Simulation summary

Within r²SCAN, an O atom (bonded to 1 In, 1 Ga and 2 Zn at 1.90 to 2.23 Å) in melt-quenched amorphous InGaZnO₄ (quench rate 270 K/ps) (defect-free, melt-quenched sample 1) (remark: such values missed their lab check; a learned potential made the glass) is found to have a ¹⁷O quadrupole coupling constant (C_Q) of -2.08 MHz and an asymmetry parameter η of the electric field gradient tensor of 0.59.